First-principles data

Sn3Se2Te (Immm), (100) surface, 6.5 Å film / r2SCAN / γ_surf 0.44 J/m^2
zinc-blende InSb (F-43m), (110) surface, 4.7 Å film / PBE+D3 / γ_surf 0.46 J/m^2
LiAlO₂ (lithium aluminate) (#92), (001) facet, 6.3 Å slab / PBEsol / γ_surf 1.65 J/m^2
C₃Ta₂Ti (#164), (101̄0) facet, 8.1 Å slab / PBEsol / γ_surf 4.13 J/m^2